Calculated properties

the lithium tantalum oxide LiTaO3 (R3c) (LiNbO3-type phase, stretched in the [10-1-1] direction under uniaxial stress conditions) was studied in RPBE (remark: the same calculation in r2SCAN missed its lab check), where its ideal tensile strength (first peak of the true stress) equals 5.30 GPa.
Within GGA-PBEsol, an ordered alloy formed by replacing 1 out of every 8 N atoms with S in aluminum nitride AlN (P6_3mc) (wurtzite phase, neutral Al8N7S cell with P3m1 symmetry, under uniaxial tensile stress in the [0001] direction) (remark: not checked against measurements; earlier instabilities weren't tested) is found to have an ideal tensile strength (first peak of the true stress) of 29.6 GPa, an engineering tensile strain at the peak stress of 13.1 % and a change in the ideal tensile strength from the pure host's of -28.0 %.
An ordered alloy formed by replacing 1 out of every 8 Ga atoms with B in gallium arsenide GaAs (F-43m) (neutral Ga7BAs8 supercell, space group F-43m, uniaxial tension along [111], all other stress components relaxed) was studied in GGA-PBEsol (remark: not checked against measurements; earlier instabilities weren't tested), where its ideal tensile strength (first peak of the true stress) equals 10.5 GPa, its engineering tensile strain at the peak stress equals 10 % and its change in the ideal tensile strength from the pure host's equals -18.5 %.
Within RPBE, Re substituting for Mo at the Σ9 (114)[1-10] symmetric tilt grain boundary in bcc Mo (0 K tensile test normal to the grain boundary with no lateral cell relaxation, one Re atom for every 0.21 nm² of boundary, 36-site bicrystal model measuring 4.5 Å in its narrowest direction with a boundary every 14 Å) (remark: not checked against measurements; usually a few % past an instability) is found to have an ideal tensile strength (the highest normal stress) of 28.8 GPa.
the B interstitial at the Σ9 [1-10](114) symmetrical tilt boundary in bcc W (0 K tensile test normal to the grain boundary with no lateral cell relaxation, one B atom for every 0.21 nm² of boundary, 34-site bicrystal model measuring 4.5 Å in its narrowest direction with a boundary every 13 Å) was studied in RPBE (remark: not checked against measurements; usually a few % past an instability), where its ideal tensile strength (the highest normal stress) equals 42.6 GPa.
Ir (Fm-3m) ([110] tensile deformation with full transverse and shear relaxation) was studied in r²SCAN (remark: this method missed its lab check; in r2SCAN an instability sets in before the peak), where its ideal tensile strength (first peak of the true stress) equals 30.3 GPa and its ratio of the ideal strength to the Young's modulus equals 0.049.
Si (Fd-3m) ([111] tensile deformation with full transverse and shear relaxation) was studied in RPBE (remark: the same calculation in r2SCAN missed its lab check), where its ideal tensile strength (first peak of the true stress) equals 18.4 GPa.
Within r²SCAN, the indium phosphide InP (F-43m) ([211] tensile deformation with full transverse and shear relaxation) (remark: this method missed its lab check) is found to have an ideal tensile strength (first peak of the true stress) of 12.7 GPa and a ratio of the ideal strength to the Young's modulus of 0.138.
Within r²SCAN, C (Fd-3m) (constant hydrostatic P = 8 GPa, tension ∥ [100], other σ_ij relaxed, σ and ε referenced to the state under P alone) (remark: not checked against measurements) is found to have an ideal tensile strength (first peak of the true stress) of 231.1 GPa and an engineering tensile strain at the peak stress of 37.5 %.
RuAl (Pm-3m) (under a constant hydrostatic pressure of 4 GPa, in tension along [111], other stresses relaxed, stress and strain counted from the hydrostatic state) was studied in RPBE (remark: not checked against measurements; in r2SCAN an instability sets in before the peak), where its ideal tensile strength (first peak of the true stress) equals 22.9 GPa and its engineering tensile strain at the peak stress equals 17.5 %.
the tungsten carbide WC (P-6m2) (WC-type phase, stretched in the [2-1-10] direction under uniaxial stress conditions) was studied in GGA-PBEsol (remark: the same calculation in r2SCAN missed its lab check), where its ideal tensile strength (first peak of the true stress) equals 66.3 GPa.
Within RPBE, SiC (F-43m) ([110] tensile deformation with full transverse and shear relaxation) (remark: the same calculation in r2SCAN missed its lab check) is found to have an ideal tensile strength (first peak of the true stress) of 50.9 GPa.
Within r²SCAN, CdTe (F-43m) (in tension along [100], other stresses relaxed) (remark: this method missed its lab check; in r2SCAN an instability sets in before the peak) is found to have an ideal tensile strength (first peak of the true stress) of 13.4 GPa and a ratio of the ideal strength to the Young's modulus of 0.562.
Within r²SCAN, Co (P6_3/mmc) (constant hydrostatic P = −2 GPa, tension ∥ [2-1-10], other σ_ij relaxed, σ and ε referenced to the state under P alone) (remark: not checked against measurements; the functionals may not fail in the same way) is found to have an ideal tensile strength (first peak of the true stress) of 2.93 GPa and an engineering tensile strain at the peak stress of 2.8 %.
Within GGA-PBEsol, MoSi2 (I4/mmm) (C11b structure, under a constant hydrostatic tension of 2 GPa, in tension along [001], other stresses relaxed, stress and strain counted from the hydrostatic state) (remark: not checked against measurements; in r2SCAN an instability sets in before the peak) is found to have an ideal tensile strength (first peak of the true stress) of 34.7 GPa and an engineering tensile strain at the peak stress of 17.5 %.
the titanium nitride TiN (Fm-3m) ([111] tensile deformation with full transverse and shear relaxation) was studied in GGA-PBEsol (remark: the same calculation in r2SCAN missed its lab check; in r2SCAN an instability sets in before the peak), where its ideal tensile strength (first peak of the true stress) equals 109.6 GPa.